compound, symmetry, system, functional, remark, ΔE_f [eV]
Bi2O5Sr2, "P21/c, #14", "neutral V_Bi, supercell size: 36 atoms, reference: pure elements", WC, doubtful: it includes the strain energy of another functional's geometry, 5.36
Cd3S5Zn2, "Imm2, #44", "neutral V_Cd (site 1 of 2), supercell size: 30 atoms, reference: pure elements", DFT (r2SCAN), -, 4.45
Sn4GeSi3, R3m, "neutral Si vacancy (next to 3 Si and 1 Sn), 32-atom cell, from the pure elements", DFT-PBEsol, -, -0.75
LaS2Y, "R-3m, #166", "neutral V_La, supercell size: 28 atoms, reference: pure elements", optB88-vdW, doubtful: it includes the strain energy of another functional's geometry, 1.88
Zr3SnTe8, P63mc, "neutral Zr interstitial, 24-atom cell, from the pure elements", MS-B86bl, doubtful: it includes the strain energy of another functional's geometry, -2.67
Al2In5N2P5, "Imm2, #44", "neutral V_P (site 5 of 5), supercell size: 28 atoms, reference: pure elements", N12, doubtful: it includes the strain energy of another functional's geometry, 2.19
scandium monosilicate, "I41/amd, #141", "neutral V_Si, supercell size: 32 atoms, reference: pure elements", hybrid DFT (HSE06), doubtful: it includes the strain energy of another functional's geometry, 16.10
MgCu5, P6/mmm, "neutral Mg vacancy, 36-atom cell, Cu-rich", hybrid DFT (HSE06), doubtful: it includes the strain energy of another functional's geometry, 1.94